At the r2SCAN level, K2GaAlTe4 (I-4) shows a volumetric mass density of 3.91 g/cm3, a signed distance to the hull of all other phases (positive above) of 37 meV/atom and a cohesive energy of the solid of 3.02 eV atom⁻¹.
According to r2SCAN+rVV10, Na2CdSn (P63/mmc) has a volumetric mass density of 4.31 g/cm3, a signed distance to the hull of all other phases (positive above) of -52 meV/atom, a cohesive energy of the solid of 2.03 eV atom⁻¹ and a density of states at the Fermi energy of 0.07 per eV per atom.